At the r²SCAN level, Ba2PdGa3Ge4 (P-4m2) shows a mean Bader charge (Ba) of 1.25 e, a mean Bader charge (Pd) of -0.61 e, a mean Bader charge (Ga) of 0.03 e and a mean Bader charge (Ge) of -0.50 e. At the r²SCAN level, tetragonal InNi7As2 (I4/mmm, tetragonal) shows a mean Bader charge (Ni) of 0.00 e, a mean Bader charge (In) of 0.52 e and a mean Bader charge (As) of -0.26 e. According to r2SCAN+U, monoclinic URb2Br5F (Cm, monoclinic) has a mean Bader charge (Rb) of 0.89 e, a mean Bader charge (U) of 2.36 e, a mean Bader charge (Br) of -0.68 e and a mean Bader charge (F) of -0.72 e. According to r²SCAN, ThCr2Si2-type SrCo2Si2 (I4/mmm) has a mean Bader charge (Sr) of 1.36 e, a mean Bader charge (Co) of -0.59 e and a mean Bader charge (Si) of -0.09 e. At the r²SCAN level, monoclinic InZrSc3 (C2/m, monoclinic) shows a mean Bader charge (Sc) of 1.02 e, a mean Bader charge (Zr) of -1.16 e and a mean Bader charge (In) of -1.82 e. At the r²SCAN level, monoclinic NiNbHfGe2 (C2/m, monoclinic) shows a mean Bader charge (Hf) of 1.55 e, a mean Bader charge (Nb) of 0.94 e, a mean Bader charge (Ni) of -0.68 e and a mean Bader charge (Ge) of -0.90 e. At the r2SCAN+rVV10 level, rhombohedral SnHgAg2Br6 (R3, rhombohedral) shows a mean Bader charge (Ag) of 0.53 e, a mean Bader charge (Hg) of 0.77 e, a mean Bader charge (Sn) of 1.21 e and a mean Bader charge (Br) of -0.51 e. According to r²SCAN, tetragonal AgCuPd2 (P4/mmm, tetragonal) has a mean Bader charge (Pd) of -0.20 e, a mean Bader charge (Cu) of 0.27 e and a mean Bader charge (Ag) of 0.12 e. At the r²SCAN level, trigonal SnNbTiC (P-3m1, trigonal) shows a mean Bader charge (Ti) of 1.50 e, a mean Bader charge (Nb) of 1.27 e, a mean Bader charge (Sn) of -0.77 e and a mean Bader charge (C) of -2.00 e. At the r²SCAN level, monoclinic TaTi2Zr3N6 (C2/m, monoclinic) shows a mean Bader charge (Zr) of 1.94 e, a mean Bader charge (Ti) of 1.80 e, a mean Bader charge (Ta) of 2.11 e and a mean Bader charge (N) of -1.92 e. According to r²SCAN, hexagonal Al2GaLa2Si (P-6m2, hexagonal) has a mean Bader charge (La) of 1.39 e, a mean Bader charge (Ga) of -2.09 e, a mean Bader charge (Al) of 0.83 e and a mean Bader charge (Si) of -2.35 e. At the r²SCAN level, tetragonal GaNiZr4 (I422, tetragonal) shows a mean Bader charge (Zr) of 0.72 e, a mean Bader charge (Ni) of -1.40 e and a mean Bader charge (Ga) of -1.47 e. According to r²SCAN, YAc3O6 (R-3) has a mean Bader charge (Y) of 2.21 e, a mean Bader charge (Ac) of 2.22 e and a mean Bader charge (O) of -1.48 e. At the r²SCAN level, monoclinic Sn2AlBa8 (C2/m, monoclinic) shows a mean Bader charge (Ba) of 0.87 e, a mean Bader charge (Al) of -2.42 e and a mean Bader charge (Sn) of -2.26 e. According to r²SCAN, monoclinic InBe2NaF8 (C2/m, monoclinic) has a mean Bader charge (Na) of 0.92 e, a mean Bader charge (Be) of 1.78 e, a mean Bader charge (In) of 2.24 e and a mean Bader charge (F) of -0.84 e. At the r2SCAN+rVV10 level, hexagonal ordered WSe0.5S1.5 (P-6m2, hexagonal) shows a mean Bader charge (W) of 1.38 e, a mean Bader charge (Se) of -0.56 e and a mean Bader charge (S) of -0.73 e. At the r2SCAN+U level, CaMo2O(PO4)2 (Pnma) shows a mean Bader charge (Ca) of 1.69 e, a mean Bader charge (Mo) of 2.04 e, a mean Bader charge (P) of 3.88 e and a mean Bader charge (O) of -1.50 e. At the r2SCAN+rVV10 level, monoclinic MgLuRbTe3 (P21/m, monoclinic) shows a mean Bader charge (Rb) of 0.81 e, a mean Bader charge (Lu) of 1.82 e, a mean Bader charge (Mg) of 1.60 e and a mean Bader charge (Te) of -1.41 e. According to r²SCAN, rhombohedral CrNaSe2 (R-3m, rhombohedral) has a mean Bader charge (Na) of 0.85 e, a mean Bader charge (Cr) of 1.29 e and a mean Bader charge (Se) of -1.07 e. According to r2SCAN+rVV10, C11H17Cl3O4 (P21) has a mean Bader charge (C) of 0.31 e, a mean Bader charge (H) of 0.11 e, a mean Bader charge (O) of -1.20 e and a mean Bader charge (Cl) of -0.18 e. At the r²SCAN level, tetragonal Al2ZnNi5 (I4/mmm, tetragonal) shows a mean Bader charge (Ni) of -0.82 e, a mean Bader charge (Zn) of 0.21 e and a mean Bader charge (Al) of 1.94 e. According to r²SCAN, Hf2AsN (P63/mmc) has a mean Bader charge (Hf) of 1.77 e, a mean Bader charge (As) of -1.54 e and a mean Bader charge (N) of -2.01 e. According to r2SCAN+rVV10, monoclinic Hf2LiK3Te6 (C2/m, monoclinic) has a mean Bader charge (K) of 0.78 e, a mean Bader charge (Li) of 0.90 e, a mean Bader charge (Hf) of 1.91 e and a mean Bader charge (Te) of -1.18 e. At the r²SCAN level, tetragonal Cu2LiNaF8 (I422, tetragonal) shows a mean Bader charge (Na) of 0.91 e, a mean Bader charge (Li) of 0.94 e, a mean Bader charge (Cu) of 1.60 e and a mean Bader charge (F) of -0.63 e. At the r²SCAN level, tetragonal Rh2CaGe2 (P4/nmm, tetragonal) shows a mean Bader charge (Ca) of 1.44 e, a mean Bader charge (Rh) of -0.81 e and a mean Bader charge (Ge) of 0.09 e. At the r²SCAN level, cubic OsBa2H6 (Fm-3m, cubic) shows a mean Bader charge (Ba) of 1.45 e, a mean Bader charge (Os) of 0.08 e and a mean Bader charge (H) of -0.50 e. According to r²SCAN, monoclinic Pd2Fe2Hf3As4 (Pm, monoclinic) has a mean Bader charge (Hf) of 1.67 e, a mean Bader charge (Fe) of 0.10 e, a mean Bader charge (Pd) of -0.53 e and a mean Bader charge (As) of -1.04 e. At the r2SCAN+rVV10 level, CsRb5Cl6 (C2/m) shows a mean Bader charge (Cs) of 0.84 e, a mean Bader charge (Rb) of 0.85 e and a mean Bader charge (Cl) of -0.85 e. At the r²SCAN level, hexagonal CrTaSi (P-62m, hexagonal) shows a mean Bader charge (Ta) of 1.03 e, a mean Bader charge (Cr) of 0.22 e and a mean Bader charge (Si) of -1.25 e. According to r²SCAN, orthorhombic Ni3Hf2Si4 (Cmce, orthorhombic) has a mean Bader charge (Hf) of 1.55 e, a mean Bader charge (Ni) of -0.73 e and a mean Bader charge (Si) of -0.22 e. At the r²SCAN level, Sr2AgAu3Ge4 (P-4m2) shows a mean Bader charge (Sr) of 1.44 e, a mean Bader charge (Ag) of -0.23 e, a mean Bader charge (Au) of -0.91 e and a mean Bader charge (Ge) of 0.02 e. At the r²SCAN level, tetragonal Sn4Pt3PdLa2 (P-4m2, tetragonal) shows a mean Bader charge (La) of 1.64 e, a mean Bader charge (Pd) of -0.74 e, a mean Bader charge (Pt) of -1.42 e and a mean Bader charge (Sn) of 0.43 e.